DFT results

[LDA on r2SCAN+rVV10 geometries] short-circuited Rh(111)/Hf0.5Zr0.5O2(111)/Rh(111) capacitor with the film in the ferroelectric Pca2_1 phase, 6 cation planes thick, ordered alloy, fcc Rh strained to fit the film, abrupt single-domain model, polarization counted from cubic fluorite, with 1/2 F added for each outermost cation at its top interface (remark: not checked against measurements; rough, as the potential in the film isn't linear): change in mean electron barrier of both interfaces on polarization reversal (P_up − P_down) = 0.19 eV